Formula, Space group, Method, Theoretical band gap [eV]
tetragonal Bi4Ta6Nb12O13, P4mm, r2SCAN meta-GGA, 0.00